formula	symmetry	case	theory	result
Mg8Cd15Zn8PdO32	#12	-	r2SCANh	magnetization M 0.00 Bohr magnetons per atom
HfV2O7	Pa-3	-	hybrid DFT (HSE06)	formation energy from the elements -2.82 eV atom⁻¹
HgAlPSe	#29	-	hybrid DFT (HSE06)	computed minimum direct band gap 2.08 eV; computed band gap in the presence of spin-orbit coupling 2.02 eV
AgAl(AsO4)F	C2/c	-	r2SCAN+rVV10	crystal density 5.35 g/cm^3; E_compound − E_competing phases -6 meV atom⁻¹; E_coh 4.82 eV atom⁻¹
CsCuHfSe2S	#63	-	hybrid DFT (HSE06)	mean atomic volume 25.7 Å³/atom
U2ZrO4Cl8	P-1	-	DFT (r2SCAN)	crystal density 3.89 g/cm^3; E_compound − E_competing phases 53 meV atom⁻¹; E_coh 4.96 eV atom⁻¹
Ge3Si	#115	-	r2SCAN+rVV10	mean atomic volume 21.9 Å³/atom
K6BaTh6F30 (potassium barium thorium fluoride)	#148	(11-20)-oriented surface	DFT (r2SCAN)	surface formation energy 0.44 J m-2
ScMn2Fe4Sn6 intermetallic	#65	-	DFT (r2SCAN)	magnetization M 0.00 Bohr magnetons per atom
Sr2CeZrO6	P21/c	-	DFT (r2SCAN)	formation energy from the elements -3.50 eV atom⁻¹
In3Al3SiS8	C2	-	r2SCAN+rVV10	G-modulus 16 GPa; E 41 GPa
Co2BeZn intermetallic	#123	-	DFT (r2SCAN)	bulk elastic modulus 166 GPa